Simulation summary

Compound  Space group  Case  Functional  Remark  Result
the gas-phase dissociative ionization e⁻ + MoOCl → MoCl⁺ + O + 2 e⁻  -  -  CCSD(T)//ωB97X-D3(BJ)  not checked against measurements; some of this molecule's thresholds have a large triples correction  thermochemical threshold energy at 0 K 14.50 eV
gaseous YFCl2  -  name: dichlorofluoroyttrium  CCSD(T)//ωB97X-D3(BJ)  not checked against measurements  vertical ionization energy 11.68 eV; adiabatic ionization energy 10.63 eV; vertical electron affinity 1.20 eV; adiabatic electron affinity 1.39 eV; anion vertical detachment energy 1.59 eV
AlN(0001) fully covered by NH2 and NH3 in a 3:1 ratio, one per top Al site  -  reaction NH2* + BuPO3H2 → O2P(OH)Bu* + NH3 (BuPO3H2 = butylphosphonic acid), 1.00 nm² of surface per supercell  optB88-vdW//r2SCAN+rVV10  not checked against measurements; the polar slab has an unscreened field  reaction energy (from the separated reactants to the separated products) -1.21 eV
Ruddlesden-Popper Sr2TiO4 with 2 Sr replaced by La and 2 Ti replaced by Al per 4 formula units  -  lowest arrangement found, stress-free, space group Pmma  r2SCAN+rVV10  not checked against measurements  share of O in the valence band edge 0.97; share of Ti in the conduction band edge 0.85; share of O in the conduction band edge 0.09
clean TiN(100)  -  reaction [C2H3O2]* + Mo(cht)(CO)3 → [C2H3O2]Mo(cht)(CO)2* + CO (Mo(cht)(CO)3 = tricarbonyl(cycloheptatriene)molybdenum) at a full inhibitor layer of acetic acid (bound by AcOH → C2H3O2* + ½ H2; 5.6 per nm²), at a gas pressure of 10 Pa, in a 1.78 nm² simulation cell  transition-state theory on r2SCAN+rVV10  not checked against measurements; from a constrained structure, not a true saddle; with estimated vibrations  log10 of the prefactor of the reaction from the adsorbed state in s⁻¹ (250 °C) 10.8; log10 of the rate constant of the reaction from the adsorbed state in s⁻¹ (250 °C) -31.2
a vacancy of S in free-standing monolayer SnS (puckered)  -  -  r2SCAN+rVV10  an unsure charge correction; such values missed their lab check  transition level above valence band (+2/+1) 0.42 eV; transition level below conduction band (+2/+1) 1.45 eV; transition level relative to the vacuum level (+2/+1) -4.54 eV; transition level above valence band (-1/-2) 1.76 eV; transition level below conduction band (-1/-2) 0.11 eV; transition level relative to the vacuum level (-1/-2) -3.19 eV
BN  F-43m, #216  boron self-interstitial, charge 0, spin 1/2, about C2v symmetry, nucleus: B with 4 N at 1.52 to 1.57 Å, 3.55 Å from the atom with the most spin, mean of 4 alike  DFT-HSE06  -  quadrupole coupling eQVzz/h of ¹¹B 0.26 MHz; field-gradient asymmetry η 0.58; net spin on the atom (in its Voronoi cell) 0.005 electrons; net s spin on the atom (in its PAW sphere) 0.001 electrons; net p spin on the atom (in its PAW sphere) 0.003 electrons
amorphous mixed oxide of indium, gallium and zinc in the atomic proportions 2:3:1  -  O atom (bonded to 1 In and 2 Ga; 2.64 Å from the defect) at an O vacancy holding one H (charge -1; as H on metal; the missing O was bonded to 2 In and 1 Ga; nearest metals Ga at 1.8 Å, In at 2.2 Å, In at 2.2 Å, Ga at 3.4 Å and In at 3.5 Å)  DFT-r2SCAN  such values missed their lab check; a learned potential made the glass; it may ionize in a larger cell; metals trap two of the electrons, and in HSE06 such forms are almost never as stable as charge +1; includes a lasting rearrangement of the glass  quadrupole coupling C_Q of ¹⁷O 5.27 MHz; field-gradient asymmetry η 0.22
phosphorus-doped oxide (PSG) with 1 P per 8 Si (Si32P4O74 cell)  -  one HF molecule  transition-state theory on rev-vdW-DF2 on r2SCAN+rVV10 geometries  not checked against measurements; the glass is a bond-switching model; uncertain by an order of magnitude or more; a real film may be far more permeable; in some cells a lower path may be missing  log10 of the permeability in mol/(m s Pa) (dilute gas, 200 °C, median over 5 cells) -15.4; log10 of the permeability in mol/(m s Pa) (dilute gas, 400 °C, median over 5 cells) -15.1; log10 of the permeability in mol/(m s Pa) (dilute gas, 900 °C, median over 5 cells) -14.8
one Ru atom on free-standing graphene with a divacancy whose 4 rim atoms each carry one H  -  -  r2SCAN+rVV10  this method missed its lab check  energy relative to the free atom (at the transition state for passing through) -1.96 eV; energy relative to bulk Ru (at the transition state for passing through) 4.71 eV; energy relative to an adatom on the pristine sheet (at the transition state for passing through) -0.52 eV
nitrogen substituting for oxygen in amorphous indium gallium zinc oxide (In:Ga:Zn = 2:1:3)  -  parent site O, CN = 3: Zn (1.89 Å), In (2.05 Å), In (2.12 Å)  DFT-HSE06  a learned potential made the glass; not checked against measurements, and a related check on crystals missed; the RPA puts such levels lower in energy; one site in one model  transition level below conduction band (+1/-1) 0.19 eV
non-crystalline Al2O3 carrying 7.2 fluorine atoms per nm² of surface  -  surface Al atom (bonded to 2 F and 3 O; 1.6 Å below the adsorbate-free surface's top heavy atom; one of 2 alike) beside reacted BCl3 (split into BCl2 (on O) and Cl (on Al)), adsorbate coverage of 0.90 per nm²  r2SCAN+rVV10  one small patch, and a learned potential made the glass; the surface is metastable, as it has a lower form; other products may be lower  shortest bond length Al-F 1.82 Å; longest bond length Al-F 1.90 Å; shortest bond length Al-O 1.83 Å; longest bond length Al-O 1.86 Å